First-principles data

Crystal; Space group; System; Functional; Result
H2YGaO4; Pm; ε_biax = -3% in the (001) plane, all other strains zero; PBE; "strain energy per atom 17.35 meV/atom; average of the two in-plane principal stresses (tension taken as positive) -9.458 GPa"
Zn2Hg2Se3Te; Pm; +2.4% uniaxial strain along [100]; PBEsol; "strain energy per atom 3.650 meV/atom; uniaxial stress σ (positive in tension) 1.848 GPa"
ordered W0.5Mo0.5O3; P4mm; (001) plane strained biaxially by +2%; MACE-MPA-0 (machine-learned potential); "strain energy per atom 13.60 meV/atom; average of the two in-plane principal stresses (tension taken as positive) 7.540 GPa"
Nb2LiNaO6; R3; (11-20) plane strained biaxially by -1%; PET-OMat-S (machine-learned potential); "strain energy per atom 1.433 meV/atom; average of the two in-plane principal stresses (tension taken as positive) -1.934 GPa"
Ba2ZnAsBi; Ima2; uniaxial [100] strain of +1.6%; PBE; "strain energy per atom 1.464 meV/atom; uniaxial stress σ (positive in tension) 0.867 GPa"
InGa2AlP4; Pm; +1% biaxial strain in the (010) plane; CHGNet 0.3.0 (machine-learned potential); "strain energy per atom 1.023 meV/atom; average of the two in-plane principal stresses (tension taken as positive) 0.775 GPa"
Nb2FeAlBa4O12; Amm2; uniaxial [010] strain of +1.5%; CHGNet 0.3.0 (machine-learned potential); "strain energy per atom 1.510 meV/atom; uniaxial stress σ (positive in tension) 2.495 GPa"
InAlGa2Y2N6; P1; (001) plane strained biaxially by -0.8%; PET-MAD-S 1.6+D3(BJ) (machine-learned potential); "strain energy per atom 1.441 meV/atom; average of the two in-plane principal stresses (tension taken as positive) -2.177 GPa"